Computed values

[HSE06 on r²SCAN geometries] C-substituted BP (F-43m, P-site dopant fraction 3.12%, dopant concentration 1.3×10²¹ cm⁻³), periodic neutral impurities, r2SCAN lattice of the undoped host, spin-orbit coupling neglected (remark: this method missed its lab check): calculated doped-minus-undoped band gap difference using the host-like band edges = -0.046 eV
[r2SCAN] excess oxygen atom in a-TaB2, averaged over supercells, no ZPE correction (remark: not checked against measurements; a saddle's energy may be too low, if the glass itself settled; one hop may have a higher saddle; an unconverged hop may be higher; for H in metallic glasses such barriers are mostly above the measured ones; a learned potential made the glass): permeation activation energy EP per atom relative to O2 gas in its triplet state = 0.63 eV
[PBEsol] P21/c ZrO2 with 6.25% of the cations replaced by Nd, charge-balanced by O vacancies at 1.56% site concentration, εxx = εyy = -2% referred to the polar phase's (001) plane, this phase's own lowest-energy orientation, one SQS realization, Zr30Nd2O63 (remark: not checked against measurements): εr^S (static, mean) = 20.1, out-of-plane static dielectric constant (constant strain, long axis parallel to the film normal, twofold axis perpendicular to it) = 17.1, ε∞ (mean) = 5.30, smallest principal component of the clamped static dielectric tensor = 16.9, intermediate principal low-frequency dielectric constant at constant strain, ionic plus electronic = 20.9, largest principal static relative permittivity ε^S = 22.3
[r2SCAN] a-GaZnO (Ga:Zn = 1:1), Zn atom (bonded to 4 O; 3.15 Å from the defect) at an O vacancy (charge +2; the missing O was bonded to 2 Ga and 1 Zn; nearest metals Zn at 1.6 Å, Ga at 2.2 Å, Ga at 2.6 Å, Zn at 3.2 Å and Ga at 3.3 Å) (remark: such values missed their lab check; a learned potential made the glass; includes a lasting rearrangement of the glass): ⁶⁷Zn quadrupole coupling constant (C_Q) = 41.4 MHz, asymmetry parameter of the nuclear quadrupole interaction = 0.28
[r2SCAN] indium on the hafnium site near the interface of a-HfO2 on a-In2O3, distance to interface 1 = 5.4 Å, in a-HfO2, O coordination number 7 (remark: one site in one model; shallow levels aren't counted; includes a wider rearrangement of the stack): equilibrium charge state for EF = E_VBM of a-In2O3 = 1 e, defect charge state with the Fermi level at the conduction band edge of amorphous In2O3 = -1 e
[r2SCAN] an extra S atom in amorphous Ta2N, mean over cells (remark: not checked against measurements; a most stable site has a host atom moved to another place, and a lower one may have been missed; a learned potential made the glass): zero-point correction to the solution energy at the most stable site (from triplet S2 gas) = 0.04 eV
[binary-encounter-Bethe (BEB) theory on G0W0 levels//ωB97X-D3(BJ)] gaseous SiCl3(O2CH), name: trichloro(formato)silane (remark: not checked against measurements): total electron ionization cross section at 12 eV = 0.0130 Å², total electron ionization cross section at 15 eV = 1.39 Å², total electron ionization cross section at 20 eV = 5.07 Å², total electron ionization cross section at 30 eV = 10.6 Å², total electron ionization cross section at 50 eV = 15.5 Å², total electron ionization cross section at 70 eV = 16.7 Å²
[r²SCAN+rVV10] AlOF in amorphous form, ligand transfer F* + GaCl3 → Cl* + GaFCl2, which hands Cl to a top Al atom (originally bonded to 4 F and 2 O), 1.39 nm² surface cell (remark: one site of one small amorphous model; the starting site has a lower form): new Cl–Al bond length in the product = 2.60 angstrom
[harmonic transition-state theory on RPBE//rev-vdW-DF2] elementary step AlH(CH3)2* → AlH(CH3)* + CH3* on NiAl(110) (Al/Ni termination) precovered with 7.5 CH3 per nm², surface cell area 0.94 nm² (remark: the barrier may be far too high, as the path may not begin at the reactant's lowest pose; counts from the reactant's rearranged layer; the top may be too high, as its layer is in a higher form than the reactant's): log10 of the reactive sticking probability at 300 °C, assuming no blocking by the layer = -17.4
[TASK] near-interface O vacancy in the nitrided SiO2/4H-SiC system on the polar (0001) and (000-1) faces, nitrided SiO2/4H-SiC(0001) interface 1 (Si face), 2.0 Å into the a-SiO2, site coordinated by 2 Si (remark: one site in one model; the carrier is trapped on other atoms nearby; its rebonding leaves an atom further out short of a bond; the same calculation in HSE06 missed its lab check): defect level (+2/+1) above EV of 4H-SiC = 1.01 eV, defect level (+1/0) above EV of 4H-SiC = 2.01 eV
[r2SCAN] Rh (fcc) sigma-3 (112)[1-10] symmetric tilt grain boundary containing Pd, segregation site: most open Rh, boundary area per solute atom = 0.71 nm² (remark: this method missed its lab check): E_seg relative to a substitutional site in bulk Rh (negative if bound) = -0.19 eV
[optB88-vdW//rev-vdW-DF2] reaction SiH3N(CH3)2* → SiH2N(CH3)2* + H* on Ni-terminated δ-Ni2Si(100) (b < a < c) with 22.9 Ni per nm² preadsorbed, surface cell area 1.05 nm² (remark: the same calculation in rev-vdW-DF2 missed its lab check on clean surfaces' barriers): TS energy vs. gas-phase reactant = -2.48 eV, ΔEa,app (covered − clean), with gas-phase reference states = -0.50 eV
[r2SCAN] added Mn atom in a-SiCN:H (H content 39 at.%), charge state 0, averaged over the lowest-energy site in each cell (remark: not checked against measurements; the glass is a bond-switching model; the glass settled further in some cells): solution energy with respect to elemental bulk Mn = 1.00 eV, insertion energy relative to an isolated Mn atom = -2.22 eV
[r²SCAN+rVV10] GaF3(01-12) slab with one more GaF3 unit, reaction Ga(PMe3)* + PMe3(g) → Ga(PMe3)2* at the added Ga atom (originally bonded to 6 F), 2.01 nm² surface cell (remark: not checked against measurements; a state may be metastable): energy of reaction for ligand uptake = -1.57 eV
[HSE06 on r²SCAN geometries] a-GaZnO (Ga:Zn = 5:1), Ga atom (bonded to 5 O at 1.82 to 2.25 Å), sample 8, generated by quenching, no defect introduced (remark: such values missed their lab check; a learned potential made the glass): ⁷¹Ga quadrupole coupling C_Q (eQV_zz/h) = -26.2 MHz
[r2SCAN] amorphous In-Ga-Zn oxide (In:Ga:Zn = 2:3:1), O atom (bonded to 1 In, 1 Ga and 1 Zn; 3.71 Å from the defect) at an O vacancy (charge +2; the missing O was bonded to 1 In and 2 Ga; nearest metals In at 1.9 Å, Ga at 2.5 Å, Ga at 2.6 Å, Ga at 3.0 Å and Ga at 3.3 Å) (remark: such values missed their lab check; a learned potential made the glass): ¹⁷O C_Q = 4.19 MHz, asymmetry parameter of the nuclear quadrupole interaction = 0.78